Computed values

When Zn on Ag's site at the coherent twin boundary on (111) in Ag (space group Fm-3m) (relative to the bulk site) is calculated with r2SCAN (VASP) (remark: not checked against measurements), the E_seg (hexagonal stacking, 0.0 Å from the fault midplane) is -0.011 eV, the relative energy of the site with local cubic stacking at a distance of 2.4 Å from the middle of the fault is 0.000 eV and the relative energy of the site with local cubic stacking at a distance of 4.8 Å from the middle of the fault is -0.001 eV.

When the solute Co on the (111) surface of Pt (space group Fm-3m) (close-packed B step (triangular riser) of the non-reconstructed (332) vicinal face, 12.8 Å terrace width, Co line density 1 per 8.3 Å of step, reference state: Co dopant in a topmost-layer Pt site midway across the terrace) is calculated with PBEsol (remark: not checked against measurements), the site energy for substitution of a step-edge Pt atom is -0.05 eV, the site energy E_site of an impurity substituting for an outermost-layer Pt atom at the bottom of the step is 0.02 eV, the energy of the adatom site at the step, with the extra Pt atom at its bulk chemical potential is 0.38 eV and the site energy as a terrace adatom (extra Pt atom referenced to the bulk) is 1.10 eV.

We ran RPBE on rescaled PBEsol geometries on the solute Si on the (111) surface of Ir (space group Fm-3m) (close-packed B step (triangular riser) of the non-reconstructed (332) vicinal face, 12.5 Å terrace width, Si line density 1 per 8.1 Å of step, reference state: Si dopant in a topmost-layer Ir site midway across the terrace) (remark: not checked against measurements) and found that its site energy for substitution of a step-edge Ir atom is -0.75 eV, its energy of the adatom site at the step, with the extra Ir atom at its bulk chemical potential is -0.65 eV and its site energy as a terrace adatom (extra Ir atom referenced to the bulk) is -0.15 eV.

When Mg on Cd's site at the I2 stacking fault on (0001) in CdSe (space group P6_3mc) (charge state 0, relative to its bulk site) is calculated with r2SCAN (VASP) (remark: not checked against measurements), the site energy ΔE in a cubic stacking environment, 0.4 Å from the centre of the planar defect towards the cation-terminated face is 0.006 eV, the segregation energy E_seg (negative if favorable) in locally cubic stacking, 3.1 Å from the fault center on the anion-face side is 0.002 eV, the E_seg (hexagonal stacking, 4.0 Å from the fault midplane toward the cation face) is 0.005 eV and the E_seg (hexagonal stacking, 11.1 Å from the fault midplane toward the cation face) is 0.000 eV.

We ran r2SCAN (VASP) on Be on Al's site at the intrinsic stacking fault on (111) in AlN (space group F-43m) (charge q = -1, vs. the same site in the bulk on the polar fault's lower-energy side) (remark: not checked against measurements; uncertain by about 0.02 eV from the potential step across the fault) and found that its E_seg (hexagonal stacking, 0.3 Å from the fault midplane toward the cation face) is 0.235 eV, its site energy at 2.2 Å from the fault center toward the anion face (hexagonal stacking) is 0.018 eV, its site energy ΔE in a cubic stacking environment, 2.8 Å from the centre of the planar defect towards the cation-terminated face is 0.471 eV, its segregation energy E_seg (negative if favorable) in locally cubic stacking, 4.7 Å from the fault center on the anion-face side is -0.001 eV and its segregation energy E_seg (negative if favorable) in locally cubic stacking, 12.3 Å from the fault center on the anion-face side is 0.001 eV.

When Sb on B's site at the coherent twin boundary on (111) in BP (space group F-43m) (rotation twin boundary, defect charge 0, with respect to the same defect in the bulk) is calculated with PBEsol on rescaled r2SCAN geometries (VASP) (remark: not checked against measurements; a lower structure may be missing), the site energy at 1.0 Å from the fault center toward the anion face (hexagonal stacking) is 0.112 eV and the site energy ΔE in a cubic stacking environment, 1.6 Å from the centre of the planar defect towards the cation-terminated face is -0.094 eV.

We ran PBEsol on rescaled r2SCAN geometries (VASP) on O on P's site at the coherent twin boundary on (111) in GaP (space group F-43m) (rotation twin, charge state +1, relative to the same bulk site on the lower-energy side of the polar boundary) (remark: not checked against measurements; uncertain by about 0.005 eV from the potential step across the fault) and found that its E_seg (hexagonal stacking, 1.2 Å from the fault midplane toward the cation face) is -0.034 eV and its segregation energy E_seg (negative if favorable) in locally cubic stacking, 2.0 Å from the fault center on the anion-face side is 0.023 eV.